Calculated properties

crystal & symmetry & case & method & remark & result \\
\hline
initially bare Au(100), after adsorbing 0.7 I per nm² & - & 1.34 nm² cell & RPBE//r2SCAN+rVV10 & r2SCAN+rVV10 missed its lab check on level shifts & WF 4.89 eV; change in work function from the unmodified surface 0.04 eV \\
4H-SiC & P63mc & Si on C's site next to interstitial F, on the hexagonal site of C, net spin 1 μB at charge 0 and 0 μB at charge -1 & r2SCAN & one charge is never the lowest (negative U); such values missed their lab check & 0 K emission peak width (FWHM) for capture of a CBM electron by the 0 charge state 0.44 eV \\